First-principles data

At the r²SCAN ΔSCF on r²SCAN+rVV10 geometries level, a surface N atom (bonded to 2 H and Si; level with the surface's top heavy atom; one of 4 alike) of α-cristobalite SiO2(101) with 4.9 NH2 per nm² (remark: its lab check passed, but had no case like this; one of several forms of this termination; the surface is metastable, as it has a lower form) shows an EB(N 1s) (E_vac = 0, calibrated to one experimental line) of 403.10 eV.
According to PBEsol ΔSCF on r²SCAN+rVV10 geometries, a surface N atom (bonded to 2 Si, and to C of the adsorbate; 0.3 Å below the adsorbate-free surface's top heavy atom; one of 2 alike) beside intact adsorbed aniline on clean β-Si3N4(0001) surface (θ = 0.67 nm⁻²) (remark: its lab check passed, but had no case like this; the surface is metastable, as it has a lower form) has a N 1s core-electron binding energy (CEBE) from the adsorbate-free substrate's vacuum level on a scale anchored to one measured line of 403.15 eV and a N 1s relative binding energy (substrate line set to zero) of 0.34 eV.